Simulation summary

SCAN+rVV10 run on Hf2WIn (P4/mmm) finished: ΔHf = -0.23 eV/atom
MACE-MPA-0 (machine-learned potential) run on LuTaN2O (Fmm2) finished: volume = 13.2 Å3/atom
WC run on In3GaSeS3 (Pm) finished: calculated direct band gap = 1.649 eV
GGA-PBEsol run on ZrTiRu2N4 (Pmmm) (remark: without LO-TO splitting) finished: maximum zone-center phonon frequency (no LO-TO splitting) = 582 cm-1
GGA-PBEsol run on MgTlO6Cl (P312) finished: single-crystal elastic constant C33 = 174.8 GPa, single-crystal elastic constant C44 = 13.36 GPa, polycrystalline Poisson's ratio ν (Hill average) = 0.375, longitudinal wave velocity of the polycrystalline aggregate = 5.070 km s⁻¹, transverse acoustic velocity vT in polycrystalline form = 2.265 km s⁻¹, elastic-constant Debye temperature TD = 342.7 K
PET-OMAD-S (machine-learned potential) run on In3GaAlSb5 (Imm2) finished: compression modulus = 46 GPa
rSCAN run on Co2AlSi2 (P-3m1) finished: ΔHf = -0.45 eV/atom
HSE run on SrSbS2Cl (C2/m) finished: calculated direct band gap = 2.225 eV
GGA-PBEsol run on YTi2Ge2 (I4/mmm) finished: single-crystal elastic constant C33 = 221.3 GPa, single-crystal elastic constant C44 = 68.18 GPa, Drude ħω_p (rms average over x, y and z) = 3.864 eV, in-plane Drude plasma frequency = 3.557 eV, direction-averaged resistivity scaling figure of merit (ρ0λ) = 11.87 10⁻¹⁶ Ω m², basal-plane ρλ = 12.37 10⁻¹⁶ Ω m²
GGA-PBEsol run on CuZr2As3 (P-4m2) finished: single-crystal elastic constant C33 = 195.9 GPa, single-crystal elastic constant C44 = 30.69 GPa, polycrystalline Poisson's ratio ν (Hill average) = 0.316, longitudinal wave velocity of the polycrystalline aggregate = 5.162 km s⁻¹, transverse acoustic velocity vT in polycrystalline form = 2.676 km s⁻¹, elastic-constant Debye temperature TD = 341.2 K
r²SCAN run on Rb2ZrClI3Br2 (Cm), +2% uniaxial strain along [001] finished: unit cell dimension a = 10.71 Å, cell parameter along the b axis = 11.61 Å, c = 7.850 Å, density = 3.908 g/cm³, mean nearest-neighbor separation = 2.866 Å, minimum first-shell coordination distance d_min of Zr = 2.456 Å
PET-MAD-S 1.6 (machine-learned potential) run on TaRh5 (P-62m) finished: lowest optical phonon frequency at Γ (imaginary shown as negative) = 131.7 cm-1